Ga4TeSe2S in R3m was studied in PBE+D3(BJ), where its hole mass (harmonic mean over directions) equals 0.277 m_e.